Simulation summary

Sc3Zr5N [P3m1] was studied in r²SCAN, where its current spin polarization (I_maj − I_min)/(I_maj + I_min) equals -25 %, its lowest intraband plasma frequency over all polarization directions equals 1.72 eV, its free-carrier plasma frequency along the direction where it is highest equals 2.63 eV, its resistivity–MFP product equals 26.8 10⁻¹⁶ Ω m², its resistivity times electron mean free path along the axis where the product is smallest equals 16.3 10⁻¹⁶ Ω m² and its ρ × λ (worst-case axis) equals 39.3 10⁻¹⁶ Ω m². Be6Al6C3Se5S4 [P-4m2] was studied in r²SCAN, where its formation energy from the elements equals -0.81 eV atom⁻¹. YRuO4 [No. 14] was studied in r²SCAN (remark: without LO-TO splitting), where its top zone-centre optical mode equals 759 cm-1. Tl5IBr8 [No. 82] was studied in r2SCAN+rVV10, where its net spin moment equals 0.00 μ_B/atom. Mo4ReN3 [No. 156] was studied in r²SCAN, where its net spin moment equals 0.00 μ_B/atom. MgGe2O5 [No. 51] was studied in HSE, where its calculated minimum direct energy gap equals 4.88 eV, its density ρ equals 4.07 g/cc and its ΔE vs. competing phases equals 22 meV/atom. Mg5Zn3Se16 [No. 148] was studied in r2SCAN+rVV10, where its formation energy from the elements equals -0.79 eV atom⁻¹. Within r²SCAN, a (112) slab of Cu3TeS2 [No. 44] is found to have a surface energy of 0.46 J/m2.